rev-vdW-DF2 with spin-orbit coupling run on AbA BcB-stacked MoSe2 bilayer at 0° twist, under a vertical pressure of 0.5 GPa, sites lettered from the bottom, anions in capitals (remark: not checked against measurements) finished: splitting of the top two valence bands at K = 69 meV, mean electrostatic potential at the upper layer's atoms minus the lower's = -58.6 mV
HSE06 on r²SCAN+rVV10 geometries run on a parallel bilayer of WSe2 in AbA BcB stacking, at +4% biaxial strain, sites lettered from the bottom, anions in capitals (remark: not checked against measurements) finished: splitting of the top two valence bands at K = 64 meV, mean electrostatic potential at the upper layer's atoms minus the lower's = -57.0 mV